When V2Ca3O8 (space group C2/m) is calculated with r2SCAN meta-GGA, the formation energy is -3.08 eV per atom. When V2Ca3O8 (R3c) is measured, the formation enthalpy is -3782.5 kJ/mol, or -3.0156 eV/atom (298 K).

When Hf3S4Se2 (space group P31m) is calculated with rVV10, the formation energy is -1.56 eV per atom.

When Cd2Si (space group Fm-3m) is calculated with DFT (PBEsol), the formation energy is 0.20 eV per atom.

When YMg2Si2 (space group I4/mmm) is calculated with r2SCAN meta-GGA, the formation energy is -0.41 eV per atom.